Simulation summary

* aqueous cleavage of the Si-H bond of SiH-H on an edge of a ten-atom cage cut from silicon and capped with H, as on a (100) face (a cluster model of silicon) by OH⁻ with N(CH3)4⁺, 3 more waters included explicitly, 1 mol dm⁻³ etchant with its components already associated, proceeds associatively, not by the lowest path found: LC-ωPBE-D3(BJ)/SMD//B3LYP-D4 (remark: this method missed its lab check) Gibbs energy barrier at 25 °C (largest rise from the reactants or any minimum reached first) 59.2 kJ/mol